Computed values

Calculations on the product complex of the gas-phase ligand exchange RhF6 + SiH3N(CH3)2 → Rh(N(CH3)2)F5 + SiH3F (quartet) with ωB97X-D3(BJ) yield a Si-F internuclear distance for the bond formed in going from reactants to products of 1.62 Å and a Mayer bond order of the new Si–F bond made by the reaction of 0.98.
Calculations on the gas-phase protolysis SiF(CH3)3 + HF → SiF2(CH3)2 + CH4 with ωB97X-D3(BJ) yield an interatomic distance R(Si-F) of the newly created bond in the first product of 1.60 Å, a Mayer bond order of the new Si-F bond in the first product of 1.10, a q_Si (Hirshfeld, product 1) of 0.52 e, a length of the new hydrogen–carbon bond in the second reaction product of 1.10 Å and a H-C Mayer BO (bond formed, product 2) of 1.00.